NbTe2Cl6 in C2/m, no. 12
functional: HSE06
calculated least direct gap: 1.62 eV